{"formula": "clean Cu(111)", "case": "reaction TiBr4 → TiBr3* + Br* at a full inhibitor layer of butanethiol (bound by BuSH → C4H9S* + ½ H2; 6.1 per nm²), 10 Pa gas pressure, 1.48 nm² cell", "xc": "transition-state theory on optB88-vdW//r²SCAN+rVV10", "remark": "not checked against measurements; an inhibitor lifts off the surface, over an unknown barrier; from a constrained structure, not a true saddle; includes a rearrangement of the surface; the inhibitors move aside, over an unknown barrier; the top may be a constrained point on the way into the layer; with estimated vibrations", "Arrhenius activation energy Ea with the adsorbed state as initial state, T = 400 °C [eV]": 2.46, "decadic logarithm of the rate coefficient in s⁻¹ for reaction out of the adsorbed state at 400 °C": -6.2, "decadic logarithm of the reaction probability per incident molecule at 400 °C": -19.0}
{"formula": "amorphous HfO2 with 6.7 OH/nm²", "case": "reaction O-H* + Hf(MeCp)2Me2 → O-Hf(MeCp)2Me* + CH4 (Hf(MeCp)2Me2 = dimethylbis(methylcyclopentadienyl)hafnium) at a full inhibitor layer of acetylacetone (enol) (bound by Hacac + OH* → C5H7O2* + H2O; 3.3 per nm²), in-plane cell area 1.19 nm²", "xc": "HSE06-D3(BJ)//r²SCAN+rVV10", "remark": "not checked against measurements; from a constrained structure, not a true saddle; one patch of a glass that a learned potential made", "transition-state level, with the zero of energy at the separated reactants [eV]": 3.00, "ETS − EIS, with the adsorbed state as initial state (IS) [eV]": 3.78, "change in transition-state energy on inhibition, inhibited minus uninhibited, most favourable site on each surface [eV]": 3.63}
{"formula": "methylated amorphous SiO2 as a model for SiOCH, with 2.8 Si–CH3 nm⁻² and 1.4 OH nm⁻²", "case": "dicarbonyl(cyclopentadienyl)cobalt adsorbed on a full inhibitor layer of acetic acid (bound by AcOH + OH* → C2H3O2* + H2O; 0.7 per nm²), in-plane cell area 1.45 nm²", "xc": "transition-state theory on ωB97M-V//r²SCAN+rVV10", "remark": "not checked against measurements; one patch of a glass that a learned potential made; the slab may have a lower form; with estimated vibrations", "activation energy for molecular desorption from the Arrhenius equation at 250 °C [eV]": 0.71, "log10 of the molecular desorption rate constant in s⁻¹ at 150 °C": 8.7, "log10 of the molecular desorption rate constant in s⁻¹ at 250 °C": 10.4, "log10 of the molecular desorption rate constant in s⁻¹ at 350 °C": 11.5}
{"formula": "clean W(110)", "case": "reaction Hf(NMe2)4 → Hf(NMe2)3* + NMe2* (Hf(NMe2)4 = tetrakis(dimethylamido)hafnium) at a full inhibitor layer of pinacolborane (bound by HBpin → BC6H12O2* + ½ H2; 2.7 per nm²), 10 Pa gas pressure, 1.48 nm² cell", "xc": "transition-state theory on r²SCAN+rVV10", "remark": "not checked against measurements; from a constrained structure, not a true saddle; the final products' energy is unknown; the inhibitors move aside, over an unknown barrier; with estimated vibrations", "log10 of the site-normalized net reaction rate in s⁻¹ at 150 °C, with competing channels neglected": -53.9, "log10 of the site-normalized net reaction rate in s⁻¹ at 250 °C, with competing channels neglected": -45.0, "log10 of the site-normalized net reaction rate in s⁻¹ at 350 °C, with competing channels neglected": -38.8}